We ran rev-vdW-DF2 on atomic nitrogen incorporated interstitially just below the Si-terminated (10-12) facet of NbSi2 (the most weakly bound atom of an adsorbed layer of 9.8 N atoms/nm² (10 per cell), with the others left on the surface, most stable site 2.15 to 4.3 Å deep) (remark: this method missed its lab check on pure metals; the layer reconstructs the surface, and other reconstructions may be lower) and found that its energy relative to adsorbed N is 0.82 eV.

When Ce on Zr's site in ZrSiO4 [I41/amd] is calculated with hybrid DFT (HSE06) (remark: not checked against measurements), the PL FWHM (300 K, hole capture, initial charge -1) is 0.71 eV.

We ran r2SCAN on r2SCAN+rVV10 geometries on a C atom (bonded to 2 C and N) of intact adsorbed aniline on (0001) face of alpha-phase Al2O3, hydroxylated to 5.1 terminally bound and 5.1 bridge-bonded OH per nm² (coverage 0.73 per nm²) (remark: at best metastable, as a reacted form is lower; a bond of the surface opens) and found that its Bader effective charge of carbon in the ground state is 0.14 e, its Bader charge on core-ionised C, counting the hole's positive charge is -0.90 e and its increase in the adsorbate's Bader electron population with the core hole (an overestimate of the charge transfer) is 0.11.

When Si dangling bond back-bonded to two N and one O near the Si2N2O/Si(001) interface (3.4 Å into the amorphous Si2N2O from interface 2, total charge 0, reaction: Si• + HF → Si-F + H) is calculated with DFT (r2SCAN) (remark: one path at one site in one model; the released atom ends up bonded, not free; an end point may not be fully relaxed; more than one step, with one saddle converged; not checked against measurements), the reverse reaction barrier is 2.10 eV.

We ran DFT (r2SCAN) on a freestanding 1.03 nm (100) film of SiTa2 [#140] (10 atomic layers, both faces Si-terminated) (remark: this method missed its lab check on elements' work functions) and found that its electron work function is 4.56 eV.

When OH⁻ attack with Si–N bond breaking at the SiF2-NH site of a SiF2NH(SiH2NH) ring cluster representing silicon nitride in aqueous medium (3 further explicit waters, etchant at 1 mol/L, associative path) is calculated with DLPNO-CCSD(T)/CBS//B3LYP-D4 plus ωB97M-V/SMD solvation (remark: this method missed its lab check; the change with temperature is unreliable; ωB97M-V's Si-N barriers are far below those from measured etch rates), the log10 of the pseudo-first-order Eyring rate constant per bond in s⁻¹ at 80 °C and 1 mol/L etchant is 5.5.

When Au on Si's site in 3C-SiC [F-43m] (in its lowest form at each charge) is calculated with hybrid DFT (HSE06) (remark: the spin is unsure; not checked against measurements), the lowest principal value of the force dipole tensor at defect charge q = +1, Fermi level at the top of the valence band (positive when it dilates the crystal) is 6.5 eV, the middle principal elastic dipole moment at charge +1, Fermi level at VBM (sign convention: positive expands the crystal) is 14.0 eV and the largest principal value of the elastic dipole tensor in charge state +1 with the Fermi level at the VBM (positive for lattice expansion) is 14.0 eV.

When N2H4* dissociation to NH2NH* + H* on CH2CHCH2/Mo(321) with 2.7 CH2CHCH2 species/nm² (1.11 nm² cell) is calculated with optB88-vdW//rev-vdW-DF2 (remark: not checked against measurements; the layer rearranges into a higher form than its reference, and a lower one may exist), the reaction energy with each species adsorbed separately is -0.94 eV.

When the reaction F(g) → F(surface) on rearranged form of bare C54-TiSi2(001), after adsorbing 11.5 F per nm² (1.57 nm² cell) is calculated with rev-vdW-DF2//r2SCAN+rVV10 (remark: not checked against measurements; a rebuilt layer, which a real surface needn't reach), the average ΔE of reaction over the coverage range from zero to the present coverage is -5.34 eV.

We ran r2SCAN with semicore states on an O atom (bonded to 2 In and 1 Ga at 1.89 to 2.13 Å) in amorphous In-Ga oxide (In:Ga = 1:2) (defect-free, quenched sample 7) (remark: such values missed their lab check; a learned potential made the glass) and found that its electric quadrupole coupling constant C_Q of the O-17 nucleus is 5.54 MHz.

We ran r2SCAN molecular dynamics on the recoil ejection of Ge from the surface of pristine (100)-oriented Si0.5Ge0.5 surface with p(2×2)-ordered asymmetric dimers (kick along the outward normal to the Ge atom, which has 3 Ge-Si bonds to the surface and lies 0.05 Å below the highest atom, 1.22 nm² cell at 0 K) (remark: not checked against measurements; a weaker kick sends it skimming sideways, and might free it in the end) and found that its threshold recoil energy is 8.02 eV and its Eth(recoil)/E_removal(frozen atoms) is 1.38.

When an N dangling bond (backed by two Si) with added F near the interface of Si3N4 on the polar faces of GaN (1.8 Å into the amorphous Si3N4 from interface 2, the N face, (000-1), of GaN against Si3N4) is calculated with DFT (r2SCAN) (remark: one site in one model; a lower structure may be missing; the passivant doesn't stay bonded at the defect; the defect moves or rebonds away from this site; the same calculation in HSE06 missed its lab check), the Et − Ev (-1/-2), GaN is 1.30 eV.

We ran optB86b-vdW on r2SCAN geometries on Re migration by the vacancy mechanism in ZrSi2 [Cmcm] (on Zr's site, paired with a vacancy of Zr, axes c < a < b) (remark: the same calculation in r2SCAN missed its lab check; an upper bound) and found that its diffusion activation energy at constant vacancy concentration is 3.65 eV.

When a Ga atom (bonded to 4 O at 1.82 to 1.95 Å) in a-InGaO (In:Ga = 2:1) (defect-free, quenched sample 5) is calculated with r2SCAN with semicore states (remark: such values missed their lab check; a learned potential made the glass), the C_Q(⁷¹Ga) is 24.6 MHz.

When TaC [Fm-3m] (in tension along [111], other stresses relaxed) is calculated with DFT-PBEsol (remark: the same calculation in r2SCAN missed its lab check; in r2SCAN an instability sets in before the peak), the theoretical tensile strength, taken at the first true-stress peak is 85.1 GPa.

We ran DFT (r2SCAN) on N_Si-Au_Si in diamond cubic Si [#227] (net spin 2 μB at charge 0 and 1 μB at charge -1) (remark: the spin is unsure; from an extrapolated curve; such barriers missed their lab check, and real ones can be far lower) and found that its electron capture barrier Eb (classical, CCD, initial charge state q = 0) is 0.02 eV, its nonradiative electron capture barrier in the Marcus approximation, charge state 0 before capture is 0.02 eV, its classical hole trapping barrier from configuration-coordinate potential energy curves, defect charge -1 before capture is 0.27 eV and its nonradiative hole capture barrier in the Marcus approximation, charge state -1 before capture is 0.31 eV.